Computed values

Y2FeAl5Ga (space group #107) | MACE-MPA-0 (machine-learned potential) | bulk modulus 81 GPa
TaNb5S8 (space group Pm) | PET-MAD-S 1.6 (machine-learned potential) | bulk modulus 87 GPa
In2Po5 (space group #12) | rVV10 | bulk modulus 24 GPa
Cs2NaLiTe2 (space group P-4m2) | r2SCAN meta-GGA | bulk modulus 17 GPa